DFT results

Ag2MnSbS4 (space group Pmn2_1); DFT (r2SCAN); Ag 4d PDOS at E_F (states/eV/Ag atom) 0.031; Mn 3d PDOS at E_F (states/eV/Mn atom) 0.069; Sb 5s PDOS at E_F (states/eV/Sb atom) 0.037; Sb 5p PDOS at E_F (states/eV/Sb atom) 0.020; S 3p PDOS at E_F (states/eV/S atom) 0.084
Rh2HfGa (space group P4/mmm); DFT (r2SCAN); volume 15 Å³ per atom
C20H34N4O4S2 (space group P-1); r2SCAN+rVV10; minimum C–S interatomic distance 1.74 angstrom
Y4PTeSe2 (space group P2/m); r2SCAN+rVV10; stiffness matrix element C11 137 GPa; stiffness matrix element C12 42.2 GPa; stiffness matrix element C13 55.5 GPa; stiffness matrix element C22 143 GPa; stiffness matrix element C23 57.5 GPa; stiffness matrix element C33 125 GPa